formula & symmetry & functional & result \\
\hline
Mg(HF)2(AsF6)2 & P-1 & r²SCAN+rVV10 & average volume of magnesium atoms by Bader partitioning 4.6 Å³; average volume of arsenic atoms by Bader partitioning 5.1 Å³; average volume of hydrogen atoms by Bader partitioning 0.9 Å³; average volume of fluorine atoms by Bader partitioning 14.4 Å³ \\
TlIn2Br3 & P2_1/m & r²SCAN+rVV10 & average volume of thallium atoms by Bader partitioning 29.6 Å³; average volume of indium atoms by Bader partitioning 27.3 Å³; average volume of bromine atoms by Bader partitioning 35.6 Å³ \\
Ni3Sb & Pm-3m & DFT-r2SCAN & average volume of nickel atoms by Bader partitioning 11.3 Å³; average volume of antimony atoms by Bader partitioning 16.3 Å³ \\
SrZr2Se4 & Cmcm & r²SCAN+rVV10 & average volume of strontium atoms by Bader partitioning 18.7 Å³; average volume of zirconium atoms by Bader partitioning 14.6 Å³; average volume of selenium atoms by Bader partitioning 30.9 Å³ \\
Y2RuPd3Si4 & P-4m2 & DFT-r2SCAN & average volume of yttrium atoms by Bader partitioning 14.9 Å³; average volume of ruthenium atoms by Bader partitioning 19.5 Å³; average volume of palladium atoms by Bader partitioning 18.7 Å³; average volume of silicon atoms by Bader partitioning 15.4 Å³ \\
Fr4OBr2 & I4/mmm & r²SCAN+rVV10 & average volume of francium atoms by Bader partitioning 43.4 Å³; average volume of oxygen atoms by Bader partitioning 18.1 Å³; average volume of bromine atoms by Bader partitioning 49.4 Å³ \\
VFeRuGa & F-43m & DFT-r2SCAN & average volume of vanadium atoms by Bader partitioning 9.3 Å³; average volume of iron atoms by Bader partitioning 12.2 Å³; average volume of ruthenium atoms by Bader partitioning 17.0 Å³; average volume of gallium atoms by Bader partitioning 11.6 Å³ \\
WRh2Zn2 & Cmmm & DFT-r2SCAN & average volume of tungsten atoms by Bader partitioning 13.5 Å³; average volume of rhodium atoms by Bader partitioning 15.8 Å³; average volume of zinc atoms by Bader partitioning 14.0 Å³ \\